Calculated properties

Compound & Space group & System & Theory & Result \\
\hline
Sc₂InY₂N₅ (scandium indium yttrium nitride) & Immm & under an applied pressure of 6 GPa & MACE-MPA-0 (machine-learned potential) & average volume per atom 12.8 Å^3/atom \\
Pb₄Zr₂Sb₂O₁₃ & Imm2 & under an applied pressure of 3 GPa & PBEsol & calculated E_gap 1.50 eV \\